Simulation summary

* niobium oxide (NbO2) (I4_1/a), +1.5% (001) biaxial strain: DFT (PBEsol) mean atomic volume 12 A^3/atom
* Cd5S2SeTe2 (I-4m2): PET-OMAD-S (machine-learned potential) mean atomic volume 29 A^3/atom
* W4MoN5 (Cm), at 4 GPa: CHGNet 0.3.0 (machine-learned potential) mean atomic volume 10 A^3/atom
* Bi4Te2Se (R-3m), +1.6% uniaxial deformation along [1-100]: PET-OMAD-S+D3(BJ) (machine-learned potential) mean atomic volume 31 A^3/atom
* Pd2TeSe3 (P21), -0.5% uniaxial strain along [001]: PET-OMat-S (machine-learned potential) mean atomic volume 22 A^3/atom
* NaInClI (P4/mmm): revPBE mean atomic volume 38 A^3/atom
* In6N2As3Sb (P3m1): PBEsol+D3 mean atomic volume 24 A^3/atom
* intermetallic CuIn3 (Pm-3m): DFT (PBEsol) mean atomic volume 21 A^3/atom
* intermetallic Pd3Ag3Sn2 (Pmm2), +2% (001) biaxial strain: DFT (PBE) mean atomic volume 18 A^3/atom
* intermetallic MgAl (R-3m): DFT (PBE) mean atomic volume 19 A^3/atom
* MoGeSi (I4mm): RPBE mean atomic volume 15 A^3/atom
* gallium scandium nitride (GaSc5N6) (P-6m2), -1.5% uniaxial deformation along [0001]: DFT (PBEsol) mean atomic volume 13 A^3/atom